Relaxed structures from a DFT study of the ligand transfer F* + HI → I* + HF, which hands I to a top Zr atom (originally bonded to 6 F) on β-ZrF4(100)

They can include metastable forms and reference structures, such as a clean host or a free molecule. Learned potentials proposed many of the starting structures, and made any amorphous part.

A slab (F128HIZr32), relaxed in r2SCAN+rVV10 with the first 54 atoms held:
162
Lattice="12.5928 0 0 3.1541 12.1914 0 0 0 30" pbc="T T F"
F 8.293 0.229 6.014
F 3.203 1.425 6
F 3.574 6.325 6.014
F 11.076 7.521 6
F 10.513 4.226 6.604
F 6.764 6.041 6.618
F 5.794 10.322 6.604
F 14.638 12.137 6.618
F 1.495 4.386 6.896
F 9.369 10.482 6.896
F 5.878 0.895 7.079
F 13.751 6.991 7.079
F 4.005 3.724 7.285
F 11.879 9.819 7.285
Zr 4.113 1.719 7.613
Zr 2.83 5.574 7.57
Zr 11.987 7.815 7.613
Zr 10.704 11.67 7.57
F 10.845 2.102 8.087
F 6.126 8.197 8.088
F 8.74 5.354 8.188
F 4.021 11.45 8.188
F 11.486 5.972 8.32
F 6.767 12.068 8.32
F 4.787 5.819 8.4
F 12.66 11.915 8.4
Zr 11.532 0.152 8.48
Zr 10.416 4.125 8.471
Zr 6.812 6.248 8.48
Zr 5.697 10.221 8.471
F 7.436 0.999 9.049
F 2.662 2.151 9
F 2.717 7.094 9.049
F 10.536 8.247 9.001
F 0.376 1.393 9.327
F 5.309 2.244 9.284
F 8.855 3.015 9.265
F 12.305 3.808 9.312
F 6.688 4.335 9.289
F 8.249 7.488 9.327
F 13.182 8.34 9.285
F 4.135 9.111 9.265
F 7.586 9.904 9.312
F 14.561 10.431 9.289
F 2.225 4.56 9.396
F 10.1 10.656 9.396
F 10.72 0.757 10.428
Zr 7.088 2.545 10.386
Zr 1.327 2.974 10.4
F 10.132 5.055 10.414
F 6.001 6.853 10.428
Zr 2.369 8.641 10.386
Zr 9.201 9.069 10.4
F 5.413 11.15 10.414
F 6.208 0.953 11.436
F 1.833 1.197 11.444
F 9.706 7.281 11.45
F 8.637 1.644 11.509
F 3.092 3.344 11.5
F 5.621 3.478 11.548
F 8.028 4.048 11.481
F 13.399 4.651 11.54
F 14.08 7.061 11.452
F 3.922 7.731 11.479
F 10.963 9.432 11.492
F 13.491 9.584 11.55
F 3.312 10.139 11.465
F 8.668 10.737 11.536
F 12.275 2.465 11.551
F 7.568 8.55 11.565
F 12.212 0.091 12.339
Zr 9.386 5.388 12.349
Zr 4.662 11.488 12.34
Zr 10.61 1.464 12.365
F 10.29 3.487 12.387
F 7.497 6.186 12.379
Zr 5.886 7.562 12.365
F 5.577 9.584 12.376
F 5.101 5.684 12.751
F 11.391 5.684 12.781
F 6.67 11.784 12.763
F 12.959 11.796 12.779
F 2.701 5.193 13.127
F 10.559 11.267 13.128
F 4.613 1.793 13.153
Zr 4.301 3.822 13.171
Zr 13.407 5.993 13.17
F 12.478 7.885 13.169
Zr 12.177 9.91 13.171
Zr 8.678 12.08 13.15
F 6.925 1.26 13.948
F 1.511 0.668 13.95
F 9.334 1.823 14.037
F 11.824 1.854 14.034
F 13.1 4.059 14.015
F 9.384 6.741 13.965
F 2.171 7.361 13.994
F 4.566 7.889 13.957
F 10.524 8.923 14.031
F 8.361 10.143 14.037
F 3.919 10.443 14.019
F 2.678 2.858 14.061
F 6.238 3.643 14.051
F 8.673 4.314 14.087
F 7.085 7.967 14.074
F 14.109 9.759 14.054
F 4.867 0.191 15.081
Zr 0.972 2.319 15.128
Zr 7.797 2.705 15.117
F 4.179 4.627 15.107
F 12.733 6.282 15.132
Zr 8.852 8.403 15.129
Zr 3.111 8.843 15.131
F 12.021 10.655 15.1
F 4.899 9.238 16.094
F 0.207 0.701 16.219
F 8.229 0.9 16.189
F 2.597 1.475 16.223
F 6.066 2.18 16.205
F 8.087 6.762 16.187
F 3.487 7.045 16.187
F 10.504 7.521 16.238
F 13.921 8.367 16.221
F 12.068 3.086 16.3
F 1.848 3.908 16.272
F 9.755 9.963 16.254
F 9.444 3.08 16.434
F 7.292 4.266 16.432
F 7.451 9.129 16.479
F 2.714 10.367 16.493
Zr 4.475 1.105 17.045
Zr 3.33 5.138 17.045
Zr 12.401 7.267 17.064
Zr 11.213 11.214 17.051
F 6.722 11.456 17.133
F 5.366 5.756 17.222
F 13.276 11.577 17.155
F 4.109 3.205 17.306
F 11.57 5.362 17.316
F 14.109 6.106 17.436
F 11.923 9.283 17.407
F 9.343 12.133 17.398
Zr 7.29 5.744 17.862
Zr 5.988 9.589 17.945
Zr 15.186 11.895 17.92
F 10.951 1.5 18.047
Zr 10.763 3.59 17.954
F 9.231 5.169 18.058
F 4.475 11.055 18.151
F 7.047 7.632 18.469
F 4.589 8.453 18.586
F 4.321 1.141 18.911
F 0.714 1.2 18.865
H 13.007 2.208 18.939
F 12.579 3.386 18.882
F 3.441 5.161 18.916
F 12.241 7.252 18.94
F 11.297 11.399 18.917
F 6.88 4.785 19.424
F 6.883 10.127 19.513
F 9.956 3.314 19.634
I 14.451 10.708 20.239

A slab (F128HIZr32), relaxed in r2SCAN+rVV10 with the first 54 atoms held:
162
Lattice="12.5928 0 0 3.1541 12.1914 0 0 0 30" pbc="T T F"
F 8.293 0.229 6.014
F 3.203 1.425 6
F 3.574 6.325 6.014
F 11.076 7.521 6
F 10.513 4.226 6.604
F 6.764 6.041 6.618
F 5.794 10.322 6.604
F 14.638 12.137 6.618
F 1.495 4.386 6.896
F 9.369 10.482 6.896
F 5.878 0.895 7.079
F 13.751 6.991 7.079
F 4.005 3.724 7.285
F 11.879 9.819 7.285
Zr 4.113 1.719 7.613
Zr 2.83 5.574 7.57
Zr 11.987 7.815 7.613
Zr 10.704 11.67 7.57
F 10.845 2.102 8.087
F 6.126 8.197 8.088
F 8.74 5.354 8.188
F 4.021 11.45 8.188
F 11.486 5.972 8.32
F 6.767 12.068 8.32
F 4.787 5.819 8.4
F 12.66 11.915 8.4
Zr 11.532 0.152 8.48
Zr 10.416 4.125 8.471
Zr 6.812 6.248 8.48
Zr 5.697 10.221 8.471
F 7.436 0.999 9.049
F 2.662 2.151 9
F 2.717 7.094 9.049
F 10.536 8.247 9.001
F 0.376 1.393 9.327
F 5.309 2.244 9.284
F 8.855 3.015 9.265
F 12.305 3.808 9.312
F 6.688 4.335 9.289
F 8.249 7.488 9.327
F 13.182 8.34 9.285
F 4.135 9.111 9.265
F 7.586 9.904 9.312
F 14.561 10.431 9.289
F 2.225 4.56 9.396
F 10.1 10.656 9.396
F 10.72 0.757 10.428
Zr 7.088 2.545 10.386
Zr 1.327 2.974 10.4
F 10.132 5.055 10.414
F 6.001 6.853 10.428
Zr 2.369 8.641 10.386
Zr 9.201 9.069 10.4
F 5.413 11.15 10.414
F 6.201 0.955 11.447
F 1.835 1.194 11.444
F 14.09 7.043 11.433
F 9.7 7.284 11.446
F 8.634 1.642 11.489
F 3.101 3.351 11.487
F 8.026 4.057 11.459
F 3.923 7.74 11.486
F 10.953 9.428 11.51
F 3.311 10.151 11.459
F 8.657 10.746 11.53
F 12.278 2.461 11.562
F 5.622 3.468 11.557
F 13.405 4.635 11.556
F 7.561 8.558 11.561
F 13.502 9.575 11.562
Zr 9.382 5.389 12.344
Zr 4.658 11.485 12.345
F 12.205 0.097 12.361
Zr 10.603 1.463 12.363
F 10.282 3.483 12.387
F 7.496 6.196 12.374
Zr 5.887 7.562 12.371
F 5.573 9.586 12.389
F 12.96 11.783 12.739
F 5.097 5.679 12.757
F 11.391 5.678 12.763
F 6.665 11.778 12.79
F 12.47 7.886 13.115
F 10.56 11.259 13.108
Zr 8.683 12.073 13.148
F 4.606 1.784 13.186
Zr 4.297 3.814 13.172
F 2.698 5.197 13.153
Zr 13.404 6.004 13.156
Zr 12.182 9.919 13.187
F 1.481 0.662 13.945
F 6.911 1.223 13.98
F 9.288 1.774 13.981
F 2.621 2.859 13.996
F 8.617 4.335 14.025
F 9.405 6.762 13.961
F 2.175 7.385 13.967
F 4.575 7.883 13.973
F 8.393 10.132 14.034
F 3.893 10.424 14.024
F 11.794 1.88 14.072
F 6.239 3.639 14.053
F 13.066 4.086 14.068
F 7.098 7.971 14.074
F 10.585 8.937 14.119
F 14.075 9.753 14.103
F 4.858 0.17 15.107
Zr 0.958 2.326 15.124
Zr 7.81 2.711 15.118
F 4.183 4.558 15.123
F 12.718 6.341 15.087
Zr 8.864 8.392 15.143
F 12.029 10.768 15.105
Zr 3.105 8.825 15.15
F 2.646 1.445 16.111
F 9.593 3.18 16.088
F 4.892 9.221 16.112
F 0.245 0.667 16.213
F 6.015 2.175 16.162
F 8.065 6.72 16.176
F 3.506 6.997 16.178
F 8.212 0.958 16.27
F 1.911 3.859 16.269
F 10.446 7.571 16.295
F 13.958 8.306 16.254
F 9.739 10.062 16.273
F 12.176 3.043 16.478
F 7.37 4.18 16.54
F 7.473 9.085 16.481
F 2.682 10.36 16.517
Zr 4.457 1.062 17.002
Zr 3.357 5.11 17.061
F 11.481 5.354 17.11
Zr 12.377 7.214 17.053
Zr 11.237 11.235 17.077
F 6.769 11.377 17.058
F 5.403 5.697 17.222
F 13.295 11.689 17.244
F 11.965 9.292 17.329
F 4.139 3.151 17.375
F 14.094 6.036 17.413
F 6.149 0.035 17.563
Zr 10.66 3.56 17.929
Zr 7.333 5.715 17.909
Zr 6.018 9.526 17.944
Zr 15.26 11.894 17.939
F 4.526 11 18.125
F 9.281 5.287 18.2
F 11.256 1.532 18.264
F 7.082 7.625 18.478
F 9.036 2.811 18.628
F 4.618 8.398 18.593
F 3.509 1.071 18.746
H 2.05 1.059 18.843
F 1.072 1.174 18.8
F 3.451 5.157 18.93
F 12.196 7.207 18.919
F 11.269 11.272 18.95
F 11.65 3.973 19.478
F 6.83 4.893 19.518
F 6.881 10.16 19.498
I 14.57 10.713 20.274
